Formula & Case & Method & Remark & Shortest bond from adsorbate N to surface Hf [Å] & Largest change in F-N bond length on adsorption [Å] \\
\hline
NF$_{3}$ adsorbed at aminated monoclinic HfO$_{2}$(001) (bridging NH$_{2}$: 3.8 nm⁻², bridging OH: 3.8 nm⁻²) & coverage 0.95 per nm², intact & r2SCAN+rVV10 & the surface is metastable, as it has a lower form; at best metastable, as a reacted form is lower in r2SCAN+rVV10 & 2.91 & -0.011 \\